{"formula": "Hf6VBi2", "sg": "P31m, #157", "case": "Sn_Bi, 1 out of 6", "xc": "hybrid DFT (HSE06)", "N(E) within ~0.4 eV of EF [states/eV per atom]": 0.581}
{"formula": "VNi14Ga", "sg": "P4/mmm, #123", "case": "v_Ni⁰ (site 5 of 5), 32-atom host supercell", "xc": "r2SCAN+rVV10", "remark": "doubtful", "N(E) within ~0.4 eV of EF [states/eV per atom]": 0.997, "spin polarization ratio near the Fermi energy [%]": -62.34, "net spin magnetisation per cell [μB]": 12.52, "maximum site-projected spin moment [μB]": 0.957}